According to r²SCAN+U, Li2V(CO3)(PO4) (P21) has a site-resolved magnetic moment (V) of 1.53 μ_B.

According to r²SCAN+U, B$_{2}$CoGeO$_{6}$ (R$\bar{3}$) has a site-resolved magnetic moment (Co) of 2.66 μ_B.

According to DFT (r2SCAN), B$_{2}$Co$_{5}$Fe$_{2}$Si (P4/mbm) has a site-resolved magnetic moment (Fe) of 3.21 μ_B and a site-resolved magnetic moment (B) of -0.08 μ_B.

According to DFT (r2SCAN), Na$_{3}$O$_{6}$Pb$_{2}$Tc (C2/m) has a site-resolved magnetic moment (Tc) of 1.30 μ_B.

According to DFT (r2SCAN), BaSr2Ga (Cmcm) has a site-resolved magnetic moment (Ba) of 0.09 μ_B and a site-resolved magnetic moment (Sr) of 0.05 μ_B.

According to r²SCAN+U+rVV10, NiCl6F2 (C2/m) has a site-resolved magnetic moment (Ni) of 1.58 μ_B.

According to DFT (r2SCAN), Cr$_{3}$FeIr$_{12}$ (P4/mmm) has a site-resolved magnetic moment (Fe) of -3.21 μ_B.

According to r²SCAN+U, BCoNi$_{2}$O$_{5}$ ludwigite has a site-resolved magnetic moment (Co) of 0.08 μ_B.